We ran B3LYP-D4/C-PCM on the second transition state of Si-N bond breaking during aqueous etching of SiBN with HF (modeled by the Si(NH2)3-NHBH2 cluster) (3 further explicit waters, etchant at 1 mol/L, associative path; at this point: Si-O forms and 2 H transfers) and found that its Si-N distance (bond to the leaving group) is 1.826 Å, its magnitude of the imaginary frequency is 1044 cm-1, its Si-O distance (forming bond) is 2.035 Å and its angle between the forming bond and the bond to the leaving group is 170 degrees.